Q: What does PBEsol give for the band of the antisymmetric C-H stretch of CH3 bonded to N (mixed with the antisymmetric C-H stretch of CH3 bonded to C; the higher in wavenumber of 2 such; 6 modes per cell) at the reacting site after the step Hf(NEtMe)4 → Hf(NEtMe)3* + NEtMe* on bare Si(100), with buckled dimers (p(2×2)) (1.2 nm² cell) (remark: not checked against measurements; the product may have lower forms; rough, from few k-points)?
A: The integrated IR absorption intensity per cell, summed over both in-plane polarisations is 88 km/mol.

Task: estimate the PBEsol result for the band of the Si-O stretch of OH bonded to Si (mixed with the motion of the slab's own bonds; 3 modes per cell) at the reacting site before the step O-H* + SiMe3Cl → O-SiMe3* + HCl on amorphous SiO2 with 4.1 OH per nm² (1.5 nm² cell) (remark: not checked against measurements; one small patch, and a learned potential made the glass).
Answer: IR intensity per cell with the field normal to the surface 170 km/mol